Simulation summary

Task: estimate the DFT (PBEsol) result for YMn6Sn3SiGe2 in P-6m2.
Answer: net magnetization 0.92 μ_B/atom

Task: estimate the DFT (PBEsol) result for a neutral Pd-on-Pt antisite (site 1 of 4) in Pt3PdSi2 in Amm2 (36-atom cell, from the pure elements).
Answer: defect formation enthalpy ΔHf -0.07 eV